* clean monoclinic HfO2(-111) surface, Hf atom (bonded to 4 Cl, and to 2 O of the surface) of intact adsorbed HfCl4, surface coverage 0.76 nm⁻²: HSE06 ΔSCF on r²SCAN+rVV10 geometries (remark: its lab check passed, but had no case like this; partly dissociated, with a bond stretched by over 18%; its calibration, in a metal, may not carry over; less sure for a transition metal in a compound) core-level Hf 4f7/2 binding energy (from the vacuum level of the adsorbate-free surface, calibrated to one measured line) 22.35 eV